Calculated properties

BaPb3Se4 (space group Cmmm)
functional: HLE17
computed band gap: 1.6 eV

PbGe3C2 (space group P3m1), 5 GPa
functional: HISS
computed band gap: 0.0 eV